Q: What does r2SCAN+D3(BJ) give for a Sb-for-Ti substitution (Sb_Ti) in Cs2TiF6 [Fm-3m] (1/4 substitution)?
A: The substitution energy is 7.35 eV.

Task: estimate the PBEsol result for an Al-for-Be substitution (Al_Be) in K2SrBe2F8 [R-3m] (1/8 substitution).
Answer: substitution energy 3.14 eV

Task: estimate the PBEsol result for a Hf-for-Ti substitution (Hf_Ti) in La3TiSb5 [P63/mcm] (1/4 substitution).
Answer: substitution energy -0.19 eV

Q: What does r2SCAN+SOC give for an Ag-for-In substitution (Ag_In) in TaNb6In [Pm-3] (1/4 substitution)?
A: The substitution energy is 1.34 eV.

Q: What does r2SCAN give for a Te-for-P substitution (Te_P) in AgIn3P2Se2 [P-4m2] (1/8 substitution)?
A: The substitution energy is 0.85 eV.

Q: What does r2SCAN give for a Li-for-Mg substitution (Li_Mg) (site 1 of 2) in Mg2HfZrN4 [P2/m] (1/8 substitution)?
A: The substitution energy is 2.23 eV.

Q: What does r2SCAN+rVV10 give for a Pb-for-Ti substitution (Pb_Ti) in columbite TiO2 (1/8 substitution)?
A: The substitution energy is 7.51 eV.

Task: estimate the PET-OMat-S (machine-learned potential) result for a Re-for-Ga substitution (Re_Ga) in Ga2Te5 [I4/m] (1/8 substitution).
Answer: substitution energy 3.32 eV

Task: estimate the r2SCAN result for a S-for-F substitution (S_F) in AgCrTeF2 [P2/m] (1/12 substitution).
Answer: substitution energy 3.67 eV

Q: What does TM give for a Zr-for-Y substitution (Zr_Y) in YScCS [R3m] (1/13 substitution) (remark: doubtful: it includes the strain energy of another functional's geometry)?
A: The substitution energy is -0.56 eV.

Task: estimate the optB88-vdW result for Sr substituting for Y in YP5 [P21/m] (1 in 6) (remark: doubtful: it includes the strain energy of another functional's geometry).
Answer: substitution energy 1.19 eV

Q: What does r2SCAN-L give for a Bi-for-Pt substitution (Bi_Pt) (next to 6 Te) in Pt2Te3 [C2/m] (1/12 substitution) (remark: doubtful: it includes the strain energy of another functional's geometry)?
A: The substitution energy is 1.51 eV.

Q: What does r2SCAN+rVV10 give for Fe substituting for Rh in Y2IrRh [P4/mmm] (1 in 8)?
A: The substitution energy is 2.27 eV.

Task: estimate the r2SCAN result for an Ag-for-Cu substitution (Ag_Cu) in CaCu2O3 [Pmmn] (1/16 substitution).
Answer: substitution energy 0.99 eV

Task: estimate the HSE06 result for an I-for-Se substitution (I_Se) (site 6 of 8) in HfZrTa2Se8 [Cm] (1/16 substitution) (remark: doubtful: it includes the strain energy of another functional's geometry).
Answer: substitution energy 0.32 eV

Q: What does r2SCAN+SOC give for Te substituting for Sb (site 4 of 4) in HgGa4Sb4Se [Cm] (1 in 12) (remark: doubtful: it includes the strain energy of another functional's geometry)?
A: The substitution energy is 0.37 eV.

Q: What does PBEsol give for a N-for-P substitution (N_P) in Na2PSe3 [Cmce] (1/4 substitution)?
A: The substitution energy is 2.94 eV.

Task: estimate the rVV10 result for an As-for-Se substitution (As_Se) (site 1 of 5) in Hf4TaSe10 [P-3m1] (1/40 substitution).
Answer: substitution energy 1.87 eV

Q: What does r2SCAN give for a Te-for-Sb substitution (Te_Sb) in BaZn2Sb2 [I4/mmm] (1/10 substitution)?
A: The substitution energy is -0.38 eV.

Q: What does r2SCAN+SOC give for a Mg-for-Sn substitution (Mg_Sn) in Ca3CoIn3Sn2 [P-62m] (1/6 substitution)?
A: The substitution energy is 0.98 eV.

Q: What does r2SCAN give for an Ir-for-Ge substitution (Ir_Ge) in hexagonal Mn3Ge (1/6 substitution)?
A: The substitution energy is 0.51 eV.

Q: What does HSE06 give for a Pb-for-Ag substitution (Pb_Ag) in La3Ag2Al7 [R-3m] (1/8 substitution)?
A: The substitution energy is 1.11 eV.

Task: estimate the PET-OMat-S+D3(BJ) (machine-learned potential) result for a Zn-for-In substitution (Zn_In) (site 2 of 2) in epsilon-InSe (1/16 substitution).
Answer: substitution energy 0.40 eV

Task: estimate the PBEsol result for a Ca-for-Sc substitution (Ca_Sc) (site 1 of 2) in Sc2GaAl3N6 [P4mm] (1/8 substitution).
Answer: substitution energy 4.10 eV